Compound  Symmetry  Case  Theory  Remark  Result
ZnO  P6_3mc, No. 186  In replacing Zn at the I_1 fault, (0001) plane,, charge state +1  r2SCAN meta-GGA  not checked against measurements  dopant segregation energy at the site closest to the fault plane, taken from the side of the polar fault with the lower dopant energy, negative values meaning segregation is favored 0.014 eV; minimum segregation energy over sites near the planar fault, for the side of the polar fault on which the defect has the lower energy, negative if bound to the fault 0.000 eV
amorphous HfO2 with 6.7 OH per nm²  -  reaction O-H* + HfCp(NMe2)3 → O-Hf(C5H5)(NMe2)2* + HNMe2 (HfCp(NMe2)3 = (cyclopentadienyl)tris(dimethylamido)hafnium) at a full inhibitor layer of ethanethiol (bound by EtSH + OH* → C2H5S* + H2O; 3.3 per nm²), less one molecule per cell,, 1.19 nm² cell  r2SCAN+rVV10  one patch of a glass that a learned potential made  q_Bader of the reacting O atom at the transition state -1.33 e; q_Bader of the reacting H atom at the transition state 0.56 e; q_Bader of the reacting Hf atom at the transition state 2.42 e; q_Bader of the reacting N atom at the transition state -1.24 e
clean Ru(0001) surface  -  C atom (in C4H9S; bonded to 2 H, C and S) of reacted BuSH (split into C4H9S (on Ru) and H (on Ru)), adsorption density 0.99 nm⁻²  r2SCAN+rVV10  other products may be lower  length of the C–H bond 1.09 Å; d(C–C) 1.52 Å; length of the C–S bond 1.84 Å; vertical position with respect to the top non-H surface atom prior to adsorption 3.5 Å
wurtzite CdSe  P6_3mc, No. 186  cobalt interstitial defect  HSE06 hybrid DFT  a lower state may be missing; a further charge may be stable; this method missed its lab check  maximum stable charge state, q_max 2 e; lowest stable charge state q 0.00 e
GaN  P6_3mc, No. 186  Sc_Ga at the PSF on the (11-20) plane, 1/2[1-101] shift, net charge 0 in units of the elementary charge  HSE06 on r2SCAN geometries  not checked against measurements  E_seg at the site nearest the fault plane, negative for binding -0.165 eV
single W-for-Si substitution in the terminating Si plane of CoSi2(111)  -  W does not stay on-site when relaxed  RPBE on rescaled rev-vdW-DF2 geometries  the same calculation in rev-vdW-DF2 missed its lab check on pure metals; the thin clean slab is slightly more stable with its upper planes slid  reaction energy ΔE for host + W(s) → W-substituted host + Si(s) 1.13 eV; energy of segregation from the corresponding site 6.1 Å deep to this site (negative if favorable) 0.33 eV
InGaZnO4 (amorphous, quench rate = 270 K/ps)  -  O atom (bonded to 1 In and 2 Ga; 2.94 Å from the defect) at an O vacancy holding one H (charge -1; as H on metal; the missing O was bonded to 2 In, 1 Ga and 1 Zn; nearest metals Zn at 1.8 Å, In at 1.8 Å, Ga at 1.9 Å, In at 2.7 Å and Ga at 3.3 Å)  HSE06 on r2SCAN geometries  such values missed their lab check; a learned potential made the glass; it may ionize in a larger cell; metals trap two of the electrons, and in HSE06 such forms are almost never as stable as charge +1; includes a lasting rearrangement of the glass  nuclear quadrupole coupling constant C_Q of ¹⁷O 6.19 MHz
neutral He atom interacting with a neutral Br atom in vacuum  -  lowest-energy state found, zero impact parameter, as a function of c.m. collision energy  scalar-relativistic r2SCAN  not checked against measurements  distance of closest approach at 1 eV 1.816 Å; distance of closest approach at 3 eV 1.499 Å; distance of closest approach at 10 eV 1.150 Å; distance of closest approach at 30 eV 0.858 Å; distance of closest approach at 100 eV 0.608 Å; distance of closest approach at 300 eV 0.4057 Å
OH-terminated α-cristobalite SiO2(101) bearing 4.9 single Si–OH groups per square nanometer  -  Hf atom (in Cl3H2HfO2Y; bonded to O and 3 Cl) of the adsorbed product of the step Y-O-H* + HfCl4 → Y-O-HfCl3* + HCl (earlier: YCp3 binds at O-H and loses Cp as CpH, then H2O replaces the grafted group's Cp with OH, releasing CpH (twice)), adsorption density 0.61 nm⁻²  HSE06 ΔSCF on r2SCAN+rVV10 geometries  not checked against measurements; one OH had gained or lost an atom beforehand, which the equation doesn't show; the product may have lower forms; less sure for a transition metal in a compound  Hf 4f7/2 chemical shift referenced to the hafnium atom bonded to 4 Cl in the free HfCl4 molecule -1.40 eV
RhSi  P213  free-standing 0.59 nm diameter [110] nanowire, 14 atoms per repeat, as Rh7Si7  PBEsol on rescaled r2SCAN geometries  this method missed its lab check on elements' work functions  WF 4.59 eV
a-InGaZnO (In:Ga:Zn = 1:4:1)  -  O atom (bonded to 1 In and 2 Ga at 1.87 to 2.24 Å), quenched, defect-free, sample ID 2  r2SCAN meta-GGA  such values missed their lab check; a learned potential made the glass  nuclear quadrupole coupling constant C_Q of ¹⁷O 4.69 MHz; η_Q 0.31
vacuum-separated ZrO2 (100) slab containing 6 cation planes and constructed from the antipolar orthorhombic structure (space group Pbca)  -  indices referred to a 10.1 × 5.3 × 5.1 Å cell, 1 × (2 N substituting for 3 O) per 27 Å² surface cell on each side  r2SCAN+rVV10  the same calculation in HSE06 missed its lab check; the k-mesh can miss a band edge  ionisation energy from the bulk band edge (mean of both faces) 6.13 eV
1,2,4-triazole adsorbed on amorphous Si3N4 with 4.3 NH2 and 4.3 NH per nm²  -  coverage 0.86 per nm², intact  r2SCAN+rVV10  not checked against measurements; one small patch, and a learned potential made the glass; the surface is metastable, as it has a lower form  electronic adsorption energy ΔE_ads, exothermic negative -1.09 eV
amorphous Al2O3 with 7.2 OH/nm²  -  reaction [C3H7O]* + MoCl5 → Cl* + [C3H7O]MoCl4 at a full inhibitor layer of isopropanol (bound by iPrOH + OH* → C3H7O* + H2O; 3.6 per nm²), 1.11 nm² periodic slab model  HSE06-D3(BJ)//r2SCAN+rVV10  not checked against measurements; one patch of a glass that a learned potential made; the slab has a lower form  ΔE, separated reactants → separated products -0.28 eV
WNiP  P-62m, No. 189  r²SCAN geometry  HSE06 hybrid DFT  -  ρλ along the a axis at constant λ 16.2 ×10⁻¹⁶ Ω m²; (ρ₀λ)_c, constant mean free path 16.9 ×10⁻¹⁶ Ω m²; ρλ (constant λ, from direction-averaged σ) 16.5 ×10⁻¹⁶ Ω m²
a-Ga-Zn-O (cation ratio Ga:Zn = 1:1)  -  Zn atom (bonded to 4 O at 1.89 to 2.12 Å), quenched, defect-free, sample ID 2  HSE06 on r2SCAN geometries  such values missed their lab check; a learned potential made the glass  electric quadrupole interaction constant C_Q(⁶⁷Zn) -18.0 MHz